Calculated properties

| Compound | System | Theory | Remark | Result |
|---|---|---|---|---|
| the product complex of the gas-phase ligand exchange WH3F3 + AlH3 → WH4F2 + AlH2F | singlet | r2SCAN-D4//ωB97X-D3(BJ) | not checked against measurements | H(298 K) − ΣH(free reactants, 298 K) -249.3 kJ/mol |
| YAG (yttrium aluminium garnet) | Be-for-Y substitution | HSE06 | not checked against measurements | ZPL energy for electron capture by the 0 charge state 4.98 eV; Franck–Condon shift for electron capture at charge 0 1.37 eV; ⟨ħω⟩ (e⁻ capture, initial q = 0) 67 meV; Huang–Rhys factor (lower bound) for electron capture in the 0 charge state 20.4; classical activation energy for non-radiative electron capture by a centre of charge 0 2.38 eV; Eem (radiative e⁻ capture, initial charge 0) 3.61 eV |
| hydroxylated monoclinic HfO₂(-111) with terminal and bridging OH densities of 2.3 and 2.3 nm⁻² respectively | band of the O-H stretch of OH bonded to Hf (one mode per cell) at the reacting site before the step O-H* + O-Hf(OH)3* → (O)2Hf(OH)2* + H2O (earlier: HfCl4 binds at O-H and loses Cl as HCl, then H2O replaces the grafted group's Cl with OH, releasing HCl (three times)), 1.3 nm² cell | r2SCAN+rVV10 | not checked against measurements | surface-normal component of the infrared intensity per cell 130 km/mol |
| otherwise H-covered Ge(001)-2×1 | reaction SiCl3* + H* → SiCl2* + HCl(g) (elimination from an adsorbed fragment; the group's Cl leaves with the other site's H, and its Si atom bonds to that site) at the two atoms of one dimer (Ge-SiCl3 and Ge-H), 2.56 nm² cell | transition-state theory on HSE06-D3(BJ)//r2SCAN+rVV10 | not checked against measurements | log10 of k in 1/s for the activated step at a temperature of 300 °C -10.0; log10 of k in 1/s for the activated step at a temperature of 400 °C -6.4; log10 of k in 1/s for the activated step at a temperature of 500 °C -3.7 |
| La on Cu's site in amorphous Cu50Ta50 | mean over sites | RPBE on r2SCAN geometries | not checked against measurements; a learned potential made the glass; some hops differ from the host atom's; only 2 sites gave a value; sites were chosen for an easy hop of the host's atom | binding energy of the solute–V_Cu pair at neighbouring sites (positive = bound) 1.00 eV |
| wurtzite CdSe (P63mc) with In on 2.78% of the Cd sites (4.9×10²⁰ cm⁻³) | periodic array of neutral dopants, at the undoped r2SCAN+rVV10 lattice | r2SCAN | the same calculation in HSE06 missed its lab check | SOC-induced change in the optical effective mass (undoped host, rigid-band approximation, same electron concentration) 0.0 % |
| Rh growth on Rh(211) by thermal ALD with sequential exposures to Rh(hexafluoroacetylacetonate)(CO)₂ and H₂ | doses: 10 Pa for 2 s then 100 Pa for 10 s, with 5 s purges, hfac: hexafluoroacetylacetonate | a mean-field microkinetic model on rev-vdW-DF2 (worse than guessing on published processes) | this model missed its lab check; every site acts as a step edge in the model; the precursor already loosens a ligand as it lands; the model has no sink for the precursor's carbon, so any that stays limits growth; self-limited growth | net growth per cycle of rhodium at a deposition temperature of 200 °C 4.1 atoms/nm²; net growth per cycle of rhodium at a deposition temperature of 300 °C 3.8 atoms/nm²; net growth per cycle of rhodium at a deposition temperature of 400 °C 3.2 atoms/nm² |
| sphalerite zinc telluride | P-for-Te substitution, charge -1, no free-carrier scattering, 1e20 defects/cm³ | PBEsol (partly with r2SCAN force constants) + T-matrix and Boltzmann transport | the same calculation in r2SCAN missed its lab check on dopants that give free carriers; the defect's scattering is probably a little low | thermal conductivity (lattice part, 200 K) 24.6 W/m-K; thermal conductivity (lattice part, 400 K) 12.3 W/m-K; thermal conductivity (lattice part, 600 K) 7.58 W/m-K |
| A-lanthanum(III) oxide | complex formed by a Si-for-La substitution and a Zr-for-La substitution, charge +2, C1 but nearly Cs symmetry, local vibrational mode: the 4th highest of 4 found about its light atoms | r2SCAN | its lab check passed, but had no case like this | ²⁸Si→³⁰Si isotope shift of the harmonic frequency for the defect's Si atom -6.3 cm-1 |
| HBr-covered rutile TiO₂(110) (7.8 HBr/nm², initially bare) | removal of one surface atom as H2O(g), 1.15 nm² cell | RPBE//r2SCAN+rVV10 | not checked against measurements; a rebuilt layer, which a real surface needn't reach; an upper bound; sensitive to the slab's thickness | energy required for removal at the least strongly held site found, any ligands being taken from the surface 0.29 eV |
| thermal ALD of CuAl2 on Al/Cu-terminated θ-CuAl2(101) from Cu(P(CH3)3)Cp, then Al(CH3CH(CH2)CH3)3 | doses: 10 Pa for 2 s then 100 Pa for 10 s, with 5 s purges | a mean-field microkinetic model on rev-vdW-DF2 (worse than guessing on published processes) | this model missed its lab check; the precursor already loosens a ligand as it lands; the model has no sink for the precursor's carbon, so any that stays limits growth; saturation is unsure, as dense layers rebuild the surface; growth, off the film's composition; the amount may depend on the film's assumed reach; the co-reactant alone keeps depositing its own metal | net growth per cycle of aluminum at a deposition temperature of 100 °C 11 atoms/nm²; net growth per cycle of copper at a deposition temperature of 100 °C 15 atoms/nm² |
| single Sb atom adsorbed on Zn(0001) | - | PBEsol | not checked against measurements | energy change on adsorbing an isolated atom on the surface (negative if bound) -2.610 eV |